When CsCuCdS2 [No. 8] is calculated with r2SCAN, the cell volume per atom is 26 Å³/atom.
When Hf3N2S [No. 160] is calculated with r2SCAN, the cell volume per atom is 13 Å³/atom.